Computed values

When UNi4Al (space group No. 216) is calculated with PBEsol+SOC, the density of states within about 0.2 eV of the Fermi level is 1.349 states/eV per atom. We ran OFR2 on YTi2N3 (space group No. 139) and found that its density of states within about 0.2 eV of the Fermi level is 0.407 states/eV per atom.